Computed values

Q: What does LAK on r2SCAN geometries give for an O atom (bonded to 2 In, 1 Ga and 1 Zn; 3.49 Å from the defect) at an O vacancy holding one H (charge -1; as H on metal; the missing O was bonded to 2 In, 1 Ga and 1 Zn; nearest metals In at 1.7 Å, Ga at 1.8 Å, Zn at 2.3 Å, In at 2.5 Å and Zn at 3.8 Å) in amorphous In-Ga-Zn-O (In:Ga:Zn = 4:1:1) (remark: such values missed their lab check; a learned potential made the glass; metals trap two of the electrons, and in HSE06 such forms are almost never as stable as charge +1)?
A: The ¹⁷O quadrupole coupling C_Q (eQV_zz/h) is 2.07 MHz.

Task: estimate the ωB97X-D3(BJ) result for gaseous NbF5(NMe3) (name: pentafluoro(trimethylamine)niobium).
Answer: Hirshfeld charge of the niobium atom 1.02 e, lowest F Hirshfeld atomic charge -0.26 e, most positive F net atomic charge by Hirshfeld partitioning -0.23 e and Hirshfeld charge on the trimethylamine ligand 0.23 e

Q: What does r2SCAN meta-GGA give for an O atom (bonded to 2 In and 1 Zn; to 3 In and 1 Zn without the defect; 2.45 Å from the defect) at an O vacancy (charge +2; the missing O was bonded to 3 In; nearest metals In at 2.5 Å, In at 2.6 Å, In at 3.0 Å, Zn at 3.2 Å and Zn at 3.4 Å) in amorphous In-Ga-Zn-O (In:Ga:Zn = 3:1:2) (remark: such values missed their lab check; a learned potential made the glass)?
A: The ¹⁷O quadrupole coupling C_Q (eQV_zz/h) is 5.50 MHz and the EFG asymmetry parameter η is 0.31.

Task: estimate the RPBE result for a Ge dangling bond (backed by two Ge and one O) near the interface of Al2O3 on Ge(001) (0.3 Å into the Ge from interface 2, the lower (001) face of Ge against Al2O3, total charge 0, reaction: Ge-H + H2O → Ge-OH + H2) (remark: one path at one site in one model; not checked against measurements).
Answer: forward reaction barrier 1.63 eV, activation energy of the reverse reaction 0.66 eV and reaction energy (negative = exothermic) 0.97 eV

Q: What does r2SCAN meta-GGA give for an ordered substitutional alloy with Fe occupying 1/16 of the Mo sites in Mo (space group Im$\bar{3}$m, cubic) (neutral Mo$_{15}$Fe supercell, space group Pm-3m, uniaxial tension along [100], transverse stresses relaxed)?
A: The volume change at 1% tensile strain is 0.5 %, the volume change at 2.5% tensile strain is 1.2 %, the volume change at 5% tensile strain is 2.4 %, the volume change at 7.5% tensile strain is 3.4 %, the volume change at 10% tensile strain is 4.3 % and the volume change at 11.2% tensile strain is 4.6 %.

Task: estimate the HSE06 hybrid DFT result for a vacancy of O next to interstitial H in ZrSiO4 (space group I41/amd) (charge -2, spin 1/2, about C1 symmetry, nucleus: Si with 4 O at 1.59 to 1.64 Å, 3.23 Å from the atom with the most spin) (remark: the isotropic part lacks core polarization).
Answer: ²⁹Si HFC A$_{xx}$ (principal value of smallest magnitude) -9.50 MHz, ²⁹Si hyperfine parameter A$_{2}$ (principal values ordered by magnitude) -9.89 MHz and ²⁹Si A-tensor eigenvalue of greatest magnitude -12.3 MHz

Q: What does r2SCAN+rVV10 give for the reaction GaCl3(g) → GaCl2* + Cl* (dissociative adsorption) at two atoms of one trimer (bare As and bare As) on clean GaAs(111)B-(2×2) surface (A = 1.66 nm² per surface cell)?
A: The d(Ga–As) at the TS (bond formed) is 2.90 Å, the d(Cl–As) at the TS (bond formed) is 2.57 Å, the transition-state interatomic distance of the Ga–Cl bond broken in the reaction is 2.99 Å and the lower limit of the transition-state imaginary frequency is 110 cm⁻¹.

Task: estimate the r2SCAN meta-GGA result for Be diffusing by the vacancy mechanism in TiSi$_{2}$ (space group Cmcm, orthorhombic) (Si-site substitution plus Si vacancy, a < c < b cell convention) (remark: not checked against measurements).
Answer: impurity–vacancy binding energy (positive if attractive) -0.23 eV

Task: estimate the r2SCAN+rVV10 result for W(110) + 0.5 ML O (2×1, 3-fold hollow) + 10.6 Cl(ads) per nm² (surface area of 1.13 nm² per cell) (remark: a rebuilt layer, which a real surface needn't reach).
Answer: pre-modification mean Bader charge of surface W that becomes bonded to 1 added Cl 0.57 e, average Bader charge on surface W atoms with 1 added Cl, after surface modification 0.78 e, mean bond length before surface modification of the W–O and W–W backbonds that stay unbroken (surface W that binds 1 of the added Cl atoms) 2.592 Å and mean bond distance ⟨r⟩ after surface treatment for the surviving backbonds to O and W of a surface W atom with 1 newly attached Cl 2.575 Å

Task: estimate the BEEF-vdW on rev-vdW-DF2 geometries result for an ordered monolayer of the sulfonic acid C4H10O3S (R-SO3H → RSO3* + ½ H2, R = butyl) on pristine (111) facet of Ag (packing density 3.97 molecules/nm², 2 per supercell) (remark: this kind of calculation missed its lab check; such changes were mostly too negative).
Answer: work function shift ΔΦ on coating 0.21 eV

Q: What does HSE06 on r2SCAN geometries give for an In atom (bonded to 6 O; 3.45 Å from the defect) at an O vacancy (charge +2; the missing O was bonded to 1 In, 1 Ga and 2 Zn; nearest metals Ga at 2.3 Å, Zn at 2.3 Å, Zn at 2.5 Å, In at 2.6 Å and Zn at 3.1 Å) in amorphous In-Ga-Zn oxide (In:Ga:Zn = 3:2:1) (remark: such values missed their lab check, which had only other elements; a learned potential made the glass)?
A: The ¹¹⁵In quadrupolar coupling constant C_Q is 177 MHz.

Q: What does rev-vdW-DF2 give for Pt(CH3)3Cp adsorbed on Si-terminated PtSi(011) (axes b < a < c) precovered with 3.8 CH3 per nm² (in-plane cell area 1.58 nm²)?
A: The nearest-neighbour Pt_ads–Si_surf distance is 2.42 Å, the nearest-neighbour C_ads–Si_surf distance is 1.95 Å, the maximum Pt–C bond distance in the adsorbate is 2.48 Å and the longest C-C bond length in the adsorbate is 1.50 Å.

Task: estimate the r2SCAN on HSE06 geometries result for the N-vacancy pair (N$_\text{O}$–V$_\text{Mg}$) in MgO (space group Fm$\bar{3}$m, cubic) (charge -1, spin 1, about C2v symmetry, nucleus: O with 6 Mg at 2.08 to 2.14 Å, 2.93 Å from the atom with the most spin, mean of 2 alike) (remark: in a test radical the isotropic part was over 25% off the all-electron value).
Answer: ¹⁷O hyperfine coupling (A$_{xx}$ + A$_{yy}$ + A$_{zz}$)/3 -5.17 MHz and ¹⁷O anisotropic hfi parameter (A∥ − a)/2 -4.67 MHz

Task: estimate the r2SCAN+rVV10 result for the reaction Si-C + H2S → Si-SH + H-C of one molecule with one Si-C bond in hydrogenated amorphous SiC with 42 atomic percent hydrogen (simulated as Si$_{40}$C$_{44}$H$_{60}$) (barrier top at a typical 1.9 Å bond, attacked Si 4-fold coordinated by C, leaving C bound to 2 H and 2 Si at 106°, 108° and 109° to the bond) (remark: the glass is a bond-switching model; other bonds change too; the highest of 2 saddles).
Answer: Si···C separation of the attacked centre and the leaving atom 3.10 Å, Si(attacked)–S(molecule) distance 2.69 Å, distance between the attacking molecule's sulfur and the transferring hydrogen 2.48 Å and d(C_leaving–H_transferred) 1.09 Å

Task: estimate the r2SCAN meta-GGA result for an O atom (bonded to 1 In, 2 Ga and 1 Zn at 1.97 to 2.23 Å) in amorphous In-Ga-Zn-O (In:Ga:Zn = 1:4:1) (defect-free, melt-quenched sample 3) (remark: such values missed their lab check; a learned potential made the glass).
Answer: ¹⁷O quadrupole coupling C_Q (eQV_zz/h) 1.74 MHz and EFG asymmetry parameter η 0.50

Task: estimate the r2SCAN+rVV10 result for the reaction Si-O + CH3OH → Si-OCH3 + H-O of one molecule with one Si-O bond in amorphous La2Si2O7 (at one 1.62 Å bond picked for a low transition state, with the attacked Si bonded to 4 O, and the leaving O to 1 Si and 2 La at angles of 85° and 125° to the bond) (remark: barely checked against measurements; a learned potential made the glass; other bonds change too; probably about 0.2 eV too low, to judge by coupled cluster on molecules; the search is unsure in glasses with a metal).
Answer: energy of the activated complex relative to the free gas and the bare glass -0.08 eV

Q: What does r2SCAN+rVV10 give for initially bare Si(100), with buckled dimers (p(2×2)), after adsorbing 1.7 N per nm² (1.18 nm² cell) (remark: a rebuilt layer, which a real surface needn't reach; from a provisional projection)?
A: The baseline mean ICOHP per surviving Si–Si back bond, prior to modification, surface Si that goes on to bond 1 added N is -5.50 eV and the mean ICOHP of the intact Si–Si back bonds after modification, for surface Si bonded to 1 added N is -5.56 eV.

Task: estimate the DFT-LDA result for the 8-formula-unit SrHfO$_{3}$ perovskite supercell with 1 C substituted for Hf (unstressed, P1 symmetry, axes ordered a ≤ b ≤ c (pseudocubic)) (remark: the same calculation in PBEsol on the r2SCAN+rVV10 structure missed its lab check).
Answer: optical relative permittivity parallel to a 4.22, optical dielectric constant along the b axis 4.22 and ε$_{∞}$ along c 4.26

Q: What does transition-state theory on ωB97M-V//r2SCAN+rVV10 give for the ligand transfer F* + SiHCl(CH3)2 → Cl* + SiHF(CH3)2, which hands Cl to the added Zn atom (originally bonded to 5 F) on ZnF$_{2}$(110) with one added ZnF$_{2}$ unit (surface area of 1.65 nm² per cell) (remark: r2SCAN+rVV10 missed its lab check on barriers; the products lie above the transition state)?
A: The log10 of the first-order rate constant in s⁻¹ for reaction of the adsorbed reactant at 150 °C is 7.0, the log10 of the first-order rate constant in s⁻¹ for reaction of the adsorbed reactant at 250 °C is 8.1 and the log10 of the first-order rate constant in s⁻¹ for reaction of the adsorbed reactant at 350 °C is 8.9.

Task: estimate the GGA-PBEsol result for polar orthorhombic (Pca21) HfO2 with Lu on 6.25% of the cation sites and compensating vacancies on 1.56% of the O sites ((111) film at -2% biaxial strain, one quasi-random Hf30Lu2O63 cell) (remark: not checked against measurements).
Answer: cell parameter a 5.186 Å, b-axis length 4.992 Å and unit-cell edge c 5.044 Å

Task: estimate the PBEsol on r2SCAN+rVV10 geometries result for rutile TiO2 with 1 Pb for Ti and 2 F for O in 16 formula units (lowest arrangement found, stress-free, space group C2, the ideal rutile cell's axes a ≤ b) (remark: this method missed its lab check; the rutile cell can't hold a distortion that may lower it).
Answer: optical relative permittivity parallel to a 7.08, optical dielectric constant along the b axis 7.08 and ε$_{∞}$ along c 8.34

Task: estimate the r2SCAN+rVV10 result for the reaction Al-O + H2 → Al-H + H-O of one molecule with one Al-O bond in amorphous LaAlO3 (at one 1.78 Å bond picked for a low transition state, with the attacked Al bonded to 4 O, and the leaving O to 3 Al and 1 La at angles of 91°, 92° and 175° to the bond) (remark: this method missed its lab check on reaction energies; a learned potential made the glass; other bonds change too; the search is unsure in glasses with a metal; the attacked bond doesn't fully break).
Answer: reaction energy ΔE referenced to the isolated molecule and the bare glass, negative if favorable 0.49 eV

Task: estimate the DD-RSH-CAM result for a substitutional Mg impurity at the Al site (Mg$_\text{Al}$) in InAlP$_{2}$ (space group P$\bar{4}$m2, tetragonal).
Answer: minimum Mg–P interatomic distance in charge state 0 2.49 Å and magnitude of the Mg displacement from its lattice site for defect charge 0 0.02 Å

Task: estimate the rev-vdW-DF2 result for the reaction HfCp2* + H* → Hf(Cp)* + CpH* on Hf/N-terminated HfN(100) (remark: this method missed its lab check; only an estimate, as no saddle converged).
Answer: activation energy relative to the separately adsorbed reactants 2.85 eV